DFT results

DFT-PBEsol run on tetragonal Co₂NiAg (I4/mmm, tetragonal), (100) surface, 3.6 Å film finished: net magnetic moment = 1.07 μB per atom
r2SCAN+rVV10 run on tetragonal LaFeIrSi₂ (I4̄m2, tetragonal), (100) surface, 12.2 Å film (remark: doubtful) finished: net magnetic moment = 0.22 μB per atom
DFT-PBEsol run on tetragonal Ir₅CoAl₄ (P4/mmm, tetragonal), (110) surface, 8.4 Å film finished: net magnetic moment = 0.26 μB per atom
r2SCAN+rVV10 run on CrRh5 (Cmmm), (010) surface, 22.4 Å film finished: net magnetic moment = 0.17 μB per atom
DFT (r2SCAN) run on rhombohedral FeIr₂Pd (R3m, rhombohedral), (112̄0) surface, 4.0 Å film finished: net magnetic moment = 0.94 μB per atom
DFT (r2SCAN) run on orthorhombic Cu₂NiGeS₄ (Fmm2, orthorhombic) (remark: doubtful) finished: net magnetic moment = 0.19 μB per atom
HSE03 run on orthorhombic La₃FeC₃ (Cmcm, orthorhombic), (100) surface, 8.6 Å film finished: net magnetic moment = 0.36 μB per atom
DFT (r2SCAN) run on Sc₂HfCu, (110)-cut slab, about 9 Å thick (on the ordered crystal's own axes), with Mn for the outermost Cu finished: net magnetic moment = 0.50 μB per atom
DFT-PBEsol run on trigonal BaMnWO₆ (P312, trigonal), (112̄0) surface, 7.6 Å film finished: net magnetic moment = 0.33 μB per atom
vdW-DF-cx run on cubic MnPtCuAl (F4̄3m, cubic) finished: net magnetic moment = 0.91 μB per atom
DFT (r2SCAN) run on RbTiSe₂, (001)-cut slab, about 8 Å thick (on the ordered crystal's own axes), with Te for the outermost Se finished: net magnetic moment = 0.25 μB per atom
hybrid DFT (HSE06) run on Co2NiCu3 (P3m1) finished: net magnetic moment = 0.75 μB per atom
hybrid DFT (HSE06) run on Ta2NbCo9 (R-3m), (0001) surface, 12.3 Å film finished: net magnetic moment = 0.71 μB per atom
MS-PBEl run on tetragonal NdNi₂P₂ (I4/mmm, tetragonal) (remark: doubtful: the cell isn't fully relaxed) finished: net magnetic moment = 0.62 μB per atom
PBEsol+SOC run on cubic Eu₂RuH₆ (Fm3̄m, cubic) finished: net magnetic moment = 1.54 μB per atom
hybrid DFT (HSE06) run on tetragonal Co₄PtAl₅ (P4/mmm, tetragonal), (110) surface, 4.0 Å film (remark: doubtful: the run may have ended in a false, metastable or unconverged electronic or spin state) finished: net magnetic moment = 0.65 μB per atom